Simulation summary

Calculations on Lu2ScNbO7 (Cmcm, No. 63) with GGA-PBEsol yield a theoretical band gap Eg of 2.7 eV. With r²SCAN, we obtain for Hf3SiC (Cmcm, No. 63) (-0.8% equibiaxial strain in (001)) a theoretical band gap Eg of 0.0 eV. Calculations on Ti2V3Fe (R-3m, No. 166) with HSE yield a theoretical band gap Eg of 0.0 eV. With r²SCAN, we obtain for HfTi2Ta2N5 (R-3m, No. 166) a theoretical band gap Eg of 0.0 eV. Calculations on TaCoAg (Cmcm, No. 63) (under uniaxial strain of +1.6% in the [010] direction) with r²SCAN yield a theoretical band gap Eg of 0.0 eV. Calculations on CoMgIn3 (Pm-3m) with r²SCAN yield a theoretical band gap Eg of 0.0 eV. With OFR2, we obtain for V5Fe (Cmmm, No. 65) a theoretical band gap Eg of 0.0 eV. With LAK, we obtain for PbTi2GeO6 (Fm-3m) (at 8 GPa) a theoretical band gap Eg of 2.4 eV.